DFT results

At the HSE06 level, an O vacancy near the interface of monoclinic HfO2(001) on amorphous SiO2 (0.5 Å into the monoclinic HfO2 from interface 2, at a site bonded to 2 Hf + 1 Si) (remark: one site in one model; includes a wider rearrangement of the stack; this method missed its lab check) shows an effective correlation energy U for defect charge q = +1 of 0.14 eV and an effective correlation energy U for defect charge q = 0 of 1.85 eV.
At the HSE06 level, a substitutional nitrogen impurity (N_O) in an amorphous oxide of Ga and Zn in the atomic ratio 1:2 (at an O site originally bonded to Ga at 1.83 Å, Ga at 1.85 Å, Zn at 1.99 Å) (remark: a learned potential made the glass; not checked against measurements, and a related check on crystals missed; a single hole may be bound too weakly; one site in one model) shows an effective correlation energy U_eff of 0.04 eV.
At the HSE06 level, a Si vacancy close to the SiO2/strained Si0.75Ge0.25(001) interface (in-plane lattice constant of Si) (8.9 Å into the Si0.75Ge0.25 from interface 2, at a site bonded to 1 Ge + 3 Si) (remark: one site in one model; a nearby site is lower; a lower state of another sort isn't counted; not converged with the cell's size; this method missed its lab check) shows an effective correlation energy U for defect charge q = 0 of 0.59 eV and an effective correlation energy U for defect charge q = -1 of 0.12 eV.
According to HISS, oxygen vacancy near the a-HfO2/a-Al2O3 interface (1.7 Å into the amorphous HfO2 from interface 2, at a site bonded to 1 Al + 2 Hf) (remark: one site in one model; includes a wider rearrangement of the stack; the carrier is trapped on other atoms nearby; not converged with the cell's size; a lower structure may be missing; the same calculation in HSE06 missed its lab check) has an effective correlation energy U for defect charge q = +1 of 0.83 eV.
At the HSE06 level, an O vacancy near the interface of amorphous HfO2 on amorphous InGaZn4O7 (0.9 Å into the amorphous InGaZn4O7 from interface 2, at a site bonded to 1 Hf + 1 In + 2 Zn) (remark: one site in one model; a nearby site is lower; a lower state of another sort isn't counted; not converged with the cell's size; a lower structure may be missing; this method missed its lab check) shows an effective correlation energy U for defect charge q = +1 of 0.20 eV.
According to HISS, the self-trapped-hole peroxide state (q = +2) in a-In-Ga-Zn-O with In:Ga:Zn = 1:4:1 (on atoms within a few Å of an O site at the top of the valence band, originally bonded to Ga at 1.82 Å, Ga at 1.91 Å, In at 2.10 Å) (remark: a learned potential made the glass; not checked against measurements, and a related check on crystals missed; a single hole may be bound too weakly; one site in one model; includes a lasting rearrangement of the glass) has an effective correlation energy U_eff of -1.40 eV.
According to DD-PBE0, interstitial molecular O2 in amorphous In-Ga-Zn-O with In:Ga:Zn of 2:1:3 (at a site beside a void where it rests at charge 0 as a triplet O2 molecule, with O bonded to Zn at 2.32 Å, and O bonded to Zn at 2.35 Å) (remark: a learned potential made the glass; not checked against measurements, and a related check on crystals missed; one site in one model; includes a lasting rearrangement of the glass) has an effective correlation energy U_eff of 0.06 eV.
According to r²SCAN, a substitutional nitrogen impurity (N_O) in an amorphous oxide of Ga and Zn in the atomic ratio 1:5 (at an O site originally bonded to Ga at 1.84 Å, Zn at 1.96 Å, Zn at 2.06 Å, Zn at 2.15 Å) (remark: a learned potential made the glass; not checked against measurements, and a related check on crystals missed; a single hole may be bound too weakly; one site in one model) has an effective correlation energy U_eff of 0.25 eV.
According to r²SCAN, a Si vacancy near the pseudomorphic Si0.5Ge0.5/Si(001) interface (0.7 Å into the Si from interface 1, at a site bonded to 1 Ge + 3 Si) (remark: one site in one model; a nearby site is lower; a lower state of another sort isn't counted; the same calculation in HSE06 missed its lab check) has an effective correlation energy U for defect charge q = +1 of 0.10 eV.
At the TASK level, the C_Si defect near the polar-face SiO2/4H-SiC interface (1.4 Å into the 4H-SiC from interface 2, the C face, (000-1), of 4H-SiC against SiO2, at a site bonded to 4 C) (remark: one site in one model; includes a wider rearrangement of the stack; the same calculation in HSE06 missed its lab check) shows an effective correlation energy U for defect charge q = +1 of -1.18 eV and an effective correlation energy U for defect charge q = -1 of -0.13 eV.
At the TASK level, an O vacancy near the interfaces of Hf0.5Zr0.5O2 over SiO2 on Si(001) (1.8 Å into the amorphous Hf0.5Zr0.5O2 from interface 3, the second interface of SiO2 with Hf0.5Zr0.5O2, at a site bonded to 1 Hf + 1 Si) (remark: one site in one model; not converged with the cell's size; a lower structure may be missing; the same calculation in HSE06 missed its lab check) shows an effective correlation energy U for defect charge q = +1 of -2.79 eV.
At the DD-PBE0 level, low-density amorphous InGaZnO4 (4.75 g/cm³) with one O atom replaced by N (at an O site originally bonded to Ga at 1.84 Å, Ga at 2.02 Å, In at 2.25 Å, Zn at 2.35 Å) (remark: a learned potential made the glass; not checked against measurements, and a related check on crystals missed; a single hole may be bound too weakly; one site in one model) shows an effective correlation energy U_eff of -0.02 eV.
At the HISS level, a substitutional nitrogen impurity (N_O) in an amorphous oxide of In and Zn in the atomic ratio 1:5 (at an O site originally bonded to Zn at 2.00 Å, Zn at 2.11 Å, In at 2.15 Å, In at 2.21 Å) (remark: a learned potential made the glass; not checked against measurements, and a related check on crystals missed; a single hole may be bound too weakly; one site in one model) shows an effective correlation energy U_eff of 0.08 eV.
At the DD-PBE0 level, N on O's site in amorphous In-Ga oxide (In:Ga = 1:2) (at an O site originally bonded to Ga at 1.81 Å, Ga at 1.86 Å, In at 2.06 Å) (remark: a learned potential made the glass; not checked against measurements, and a related check on crystals missed; a single hole may be bound too weakly; one site in one model) shows an effective correlation energy U_eff of 0.60 eV.
According to TASK, a Ge vacancy near the interface of pseudomorphic Si0.75Ge0.25 on Si(001) (7.6 Å into the Si0.75Ge0.25 from interface 1, at a site bonded to 2 Ge + 2 Si) (remark: one site in one model; the same calculation in HSE06 missed its lab check) has an effective correlation energy U for defect charge q = +1 of 0.11 eV and an effective correlation energy U for defect charge q = 0 of 0.55 eV.
According to r²SCAN, a-InGaZnO (In:Ga:Zn = 1:2:1) with one O atom replaced by N (at an O site originally bonded to Ga at 1.82 Å, Ga at 1.87 Å, In at 2.08 Å) (remark: a learned potential made the glass; not checked against measurements, and a related check on crystals missed; a single hole may be bound too weakly; one site in one model) has an effective correlation energy U_eff of 0.99 eV.